Simulation summary

formula & case & theory & remark & stable charge across the gap of amorphous In3GaZn2O8 [e] \\
\hline
substitutional hafnium (Hf_In) near the interface in an amorphous HfO$_2$-on-In$_3$GaZn$_2$O$_8$ stack, both layers amorphous & 6.6 Å into the amorphous In3GaZn2O8 from interface 1, at a site bonded to 6 O & TASK & one site in one model; shallow levels aren't counted & 1 \\